DFT results

harmonic transition-state theory on r2SCAN+rVV10//rev-vdW-DF2 gives the reaction Ru(PhEt)(chd)* + O* → Ru(cyclo[C(CH2CH2)CHCHCHCHCH])(chd)* + OH* on Ru(10-15) precovered with 5.9 O per nm² (1.69 nm² cell, PhEt: ethylbenzene, chd: 1,3-cyclohexadiene) (remark: the same calculation in rev-vdW-DF2 missed its lab check on clean surfaces' barriers; a bond is so stretched that an adsorbate may be little more than its pieces; the layer rearranges into a higher form than its reference, and a lower one may exist; the barrier may be far too high, as the path may not begin at the reactant's lowest pose; the search may have missed a lower arrangement of the layer; may be too fast, as any rise to the separated fragments isn't counted) a log10 k_fwd (s⁻¹ per site, unit coverages) at 200 °C of -10.8, a log10 k_fwd (s⁻¹ per site, unit coverages) at 300 °C of -6.8 and a log10 k_fwd (s⁻¹ per site, unit coverages) at 400 °C of -3.9.
harmonic transition-state theory on RPBE//rev-vdW-DF2 gives the reaction Rh(cyclo[CCH2CH2CHCHCH2CH2CH])(Cp)* → Rh(Cp)* + cyclo[CCH2CH2CHCHCH2CH2CH]* on Rh(100) (remark: an adsorbate's ring lies on the surface, and has nearly left its metal; the barrier may be too low, as DFT didn't follow the whole path; the barrier may be far too high, as the path may not begin at the reactant's lowest pose) a log10 k_fwd (s⁻¹) at 200 °C of 3.3, a log10 k_fwd (s⁻¹) at 300 °C of 5.1 and a log10 k_fwd (s⁻¹) at 400 °C of 6.3.
harmonic transition-state theory on r2SCAN+rVV10//rev-vdW-DF2 predicts that the reaction Mo(CH2CHCH2)(Cp)* → Mo(Cp)* + CH2CHCH2* on Mo(111) (remark: the same calculation in rev-vdW-DF2 missed its lab check on barriers; an adsorbate's ring lies on the surface, and has nearly left its metal; the barrier may be too low, as DFT didn't follow the whole path) has a log10 k_fwd (s⁻¹) at 200 °C of 10.8, a log10 k_fwd (s⁻¹) at 300 °C of 11.1 and a log10 k_fwd (s⁻¹) at 400 °C of 11.4.
harmonic transition-state theory on r2SCAN+rVV10//rev-vdW-DF2 predicts that Ir(acac)(CO)2(a) → Ir(CH3C(O)CC(CH3)O)(CO)2(a) + H(a) over Ir(111) with 23.0 nm⁻² of preadsorbed B (1.61 nm² cell, acac: acetylacetonate) (remark: the same calculation in rev-vdW-DF2 missed its lab check on clean surfaces' barriers; the layer has a lower arrangement that the search missed; the search may have missed a lower arrangement of the layer; may be too fast, as any rise to the separated fragments isn't counted) has a log10 k_fwd (s⁻¹) at 200 °C of -11.0, a log10 k_fwd (s⁻¹) at 300 °C of -6.6, a log10 k_fwd (s⁻¹) at 400 °C of -3.5 and a log10 of the reactive sticking probability at 300 °C of -2.4.
harmonic transition-state theory on rev-vdW-DF2 predicts that the loss of chlorine from Al(N(CH3)2)3Cl* to form Al(N(CH3)2)3* and Cl* on aluminum-terminated NiAl(100) (remark: this method missed its lab check on barriers; DFT didn't follow the whole path) has a log10 k_fwd (s⁻¹) at 200 °C of 8.0, a log10 k_fwd (s⁻¹) at 300 °C of 8.9, a log10 k_fwd (s⁻¹) at 400 °C of 9.6 and a log10 of the backward rate constant in site⁻¹ s⁻¹ at 300 °C and unit coverages of 4.5.